Calculated properties

DD-PBE0 on HSE06 geometries run on h-boron nitride in #194, Mg-for-B substitution, at the measured lattice, charge +1, spin 1, about C3v symmetry, nucleus: B with 3 N at 1.43 to 1.45 Å, 1.43 Å from the atom with the most spin, mean of 6 alike finished: isotropic ¹¹B hyperfine coupling a = -5.65 MHz, axial ¹¹B hyperfine coupling b (A∥ = a + 2b) = 2.23 MHz, quadrupole coupling eQVzz/h of ¹¹B = 3.73 MHz, net spin on the atom (in its Voronoi cell) = 0.006 electrons